When an antiparallel bilayer of WGe2N4 in AbBcBbA CbBaBbC stacking (sites lettered from the bottom, anions in capitals) is calculated with rev-vdW-DF2 (remark: not checked against measurements), the energy relative to the AbBcBbA BaAcAaB stacking is 39.73 meV per unit cell, the vertical separation between the closest atomic planes of neighboring layers is 3.009 Å, the interlayer shear mode frequency in the rigid-layer approximation is 8.4 cm⁻¹ and the out-of-plane rigid-layer mode frequency is 21.7 cm⁻¹.